According to r2SCAN+rVV10 with HSE06 band edges, Fe2B (101) (I4/mcm)/Ca2GeO4 (100) (Pnma) (remark: this method failed a lab check: a barrier's change between two metals on one substrate) has a Schottky barrier to the conduction band of 1.69 eV and a Schottky barrier to the valence band of 3.77 eV.
According to r2SCAN+rVV10 with HSE06 band edges, Cu (100)/ML GeS (remark: this method failed a lab check: a barrier's change between two contacts, against spectra) has a Schottky barrier to the conduction band of 0.879 eV and a Schottky barrier to the valence band of 1.521 eV.